| formula | case | functional | remark | vibrational frequency in the harmonic approximation [cm⁻¹] |
|---|---|---|---|---|
| bare silicon (001) surface with a 2×1 reconstruction | band of the Si-H stretch of SiH bonded to two Cl and Si (one mode per cell) at the reacting site after the step SiH2Cl2(g) → SiHCl2* + H* (at the two atoms of one dimer (bare Si and bare Si)), 2.4 nm² surface cell | DFT (PBEsol) | the product may have lower forms | 2136 |
| a-SiO$_2$ surface at a coverage of 4.1 OH/nm² | band of the antisymmetric Si-O stretch of O bonded to two Si (one mode per cell) at the reacting site after the step O-H* + Si(nPr)(OMe)3 → O-Si(nPr)(OMe)2* + MeOH, 1.5 nm² surface cell | DFT (PBEsol) | such values missed their lab check in r2SCAN+rVV10; one small patch, and a learned potential made the glass; the product may have lower forms | 1118 |